Computed values

## β-Si3N4(0001) with 6.0 OH and 6.0 NH per nm², etch step (*N)2(*NH)Si(OH) + HF(g) + HF(g) → (*N)2SiF(OH)···*NH2 + HF(g) (HF adding across the Si-N back bond (to *NH), with a second HF as the proton's relay), 1.50 nm² cell
r2SCAN+rVV10 results
remark: the surface is metastable, as it has a lower form
change in the cell's outward dipole (after the step, with any gaseous product gone, from the surface before the step): 0.31 e Å

## pristine (110) facet of InP, reaction SiH4(g) → SiH3* + H* (dissociative adsorption; SiH3 goes to the P atom and H to the In atom) at two top atoms that surface each other across a trough (bare In and bare P), in-plane supercell area of 1.47 nm²
r2SCAN+rVV10 results
change in the cell's outward dipole (at the transition state, from the surface before the step): 0.04 e Å
change in the cell's outward dipole (with the products adsorbed, from the surface before the step): 0.04 e Å

## Si(100)-(2×1), with one H on each dimer atom, etch step (*Si)2(*SiH)Si(OH) + H2O(g) → (*Si)(*SiH)Si(OH)2 + *SiH (H2O breaking the Si-Si back bond), 1.18 nm² cell
r2SCAN+rVV10 results
change in the cell's outward dipole (at the transition state, from the surface before the step): 0.28 e Å
Hirshfeld charge of the reacting O atom (at the transition state): -0.15 e
Hirshfeld charge of the reacting H atom (at the transition state): 0.08 e
change in the cell's outward dipole (with the products adsorbed, from the surface before the step): 0.09 e Å

## (101)-oriented α-cristobalite SiO2 with 4.9 single surface silanol groups per square nanometer, etch step (*CH2)2(*O)SiF + HCl(g) → (*CH2)2SiClF + *OH (HCl breaking the Si-O back bond; CH2 in place of two of the site's O neighbours), simulation cell of 1.63 nm²
r2SCAN+rVV10 results
remark: the saddle covers only a later part of the step; the saddle covers only part of the step
change in the cell's outward dipole (at the transition state, from the surface before the step): -0.66 e Å

## Si(001) 2x1 (rest of the surface covered with Cl), reaction CH3* + H* → CH4(g) (recombinative desorption) at the two atoms of one dimer (Ge-CH3 and Ge-H), in-plane supercell area of 2.36 nm²
r2SCAN+rVV10 results
change in the cell's outward dipole (at the transition state, from the surface before the step): 0.07 e Å
Hirshfeld charge of the reacting H atom (at the transition state): 0.03 e
Hirshfeld charge of the reacting C atom (at the transition state): -0.15 e
change in the cell's outward dipole (after the step, with any gaseous product gone, from the surface before the step): -0.13 e Å

## Ge(100)-2×1 with the dangling bond of every dimer atom saturated by one Br, etch step (*Ge)2(*GeBr)GeBr + HBr(g) → (*Ge)(*GeBr)GeBr2 + *GeH (HBr breaking the Ge-Ge back bond), simulation cell of 1.28 nm²
r2SCAN+rVV10 results
change in the cell's outward dipole (at the transition state, from the surface before the step): -0.03 e Å
Hirshfeld charge of the reacting Br atom (at the transition state): -0.14 e
Hirshfeld charge of the reacting H atom (at the transition state): -0.04 e
change in the cell's outward dipole (with the products adsorbed, from the surface before the step): -0.02 e Å

## Si(001)-2×1 with H termination, neutral Pb atom on Si's site, in-plane supercell area of 2.36 nm²
r2SCAN+rVV10 results
change in the cell's outward dipole (with Pb in the sixth atomic layer, from the slab with Pb in the ninth atomic layer): 0.00 e Å

## 4H-SiC(0001) with an adlayer of H, neutral As atom on Si's site, in-plane supercell area of 0.98 nm²
r2SCAN+rVV10 results
remark: a state is metallic, and so sensitive to the k-mesh
change in the cell's outward dipole (with As in the top atomic layer, from the slab with As in the fifth atomic layer): 0.17 e Å
change in the cell's outward dipole (with As in the third atomic layer, from the slab with As in the fifth atomic layer): 0.07 e Å

## fluorinated monoclinic ZrO2(-111), with 18.0 F per nm², etch step *ZrF5 + *O + HF(g) + HF(g) → *ZrF5-F + *O-H + HF(g) (HF splitting its H-F bond over ZrF5 and O, with a second HF as the proton's relay), 1.33 nm² cell
r2SCAN+rVV10 results
remark: other bonds change too; the saddle covers only a later part of the step; the surface is metastable, as it has a lower form
change in the cell's outward dipole (at the transition state, from the surface before the step): -0.08 e Å

## monolayer MoS2, with one top S in 16 missing, etch step F2(g) → F (on 1 S) + F (on 3 Mo) (F2 breaking its F-F bond), simulation cell of 1.40 nm²
r2SCAN+rVV10 results
change in the cell's outward dipole (with the products adsorbed, from the surface before the step): -0.43 e Å

## (10-10) face of AlN with one F adsorbed on each topmost Al site and one H on each topmost N site, etch step *AlF + HF(g) → *AlF-F + H (on 1 N) (HF splitting its H-F bond), simulation cell of 0.93 nm²
r2SCAN+rVV10 results
remark: the saddle covers only a later part of the step
change in the cell's outward dipole (at the transition state, from the surface before the step): 0.13 e Å

## pristine (110) facet of GaP, reaction Ga(CH3)3(g) → Ga(CH3)2* + CH3* (dissociative adsorption; Ga(CH3)2 goes to the P atom and CH3 to the Ga atom) at two bonded surface atoms (bare Ga and bare P), in-plane supercell area of 1.25 nm²
r2SCAN+rVV10 results
change in the cell's outward dipole (with the products adsorbed, from the surface before the step): 0.35 e Å

## H-covered Si(001)-2×1, neutral Bi atom on Si's site, 2.36 nm² cell
r2SCAN+rVV10 results
remark: the dopant has lost some of that site's bonds
change in the cell's outward dipole (with Bi in the top atomic layer, from the slab with Bi in the ninth atomic layer): 0.12 e Å

## adsorbate-free bixbyite In2O3(111), etch step CF4(g) → CF3 (on 1 O) + F (on 2 In) (CF4 breaking its C-F bond), simulation cell of 1.78 nm²
r2SCAN+rVV10 results
change in the cell's outward dipole (with the products adsorbed, from the surface before the step): -0.27 e Å

## Si(001)-2×1 with H termination, neutral N atom on Si's site, in-plane supercell area of 2.36 nm²
r2SCAN+rVV10 results
remark: includes a rearrangement of the surface
change in the cell's outward dipole (with N in the top atomic layer, from the slab with N in the ninth atomic layer): 0.15 e Å
change in the cell's outward dipole (with N in the third atomic layer (between the dimer rows), from the slab with N in the ninth atomic layer): -0.01 e Å
change in the cell's outward dipole (with N in the third atomic layer (under a dimer row), from the slab with N in the ninth atomic layer): -0.02 e Å
change in the cell's outward dipole (with N in the fourth atomic layer (between the dimer rows), from the slab with N in the ninth atomic layer): -0.01 e Å
change in the cell's outward dipole (with N in the fourth atomic layer (under a dimer row), from the slab with N in the ninth atomic layer): 0.00 e Å
change in the cell's outward dipole (with N in the sixth atomic layer, from the slab with N in the ninth atomic layer): -0.01 e Å

## 4H-SiC(000-1) with an adlayer of H, neutral O atom on C's site, in-plane supercell area of 0.98 nm²
r2SCAN+rVV10 results
remark: includes a rearrangement of the surface
change in the cell's outward dipole (with O in the top atomic layer, from the slab with O in the fifth atomic layer): -0.20 e Å
change in the cell's outward dipole (with O in the third atomic layer, from the slab with O in the fifth atomic layer): 0.11 e Å

## H-covered Si(001)-2×1, strained by −3.0% in its plane, neutral Sn atom on Si's site, 2.22 nm² cell
r2SCAN+rVV10 results
change in the cell's outward dipole (with Sn in the sixth atomic layer, from the slab with Sn in the ninth atomic layer): 0.00 e Å

## OH-terminated 4H-SiC(0001) (one OH per surface Si atom), etch step (*C)3Si(OH) + HCl(g) → (*C)3SiCl + H2O(g) (HCl replacing OH), simulation cell of 0.98 nm²
r2SCAN+rVV10 results
remark: on the hexagonally stacked one of this polytype's two terraces; the saddle may be that of another motion
change in the cell's outward dipole (at the transition state, from the surface before the step): -0.93 e Å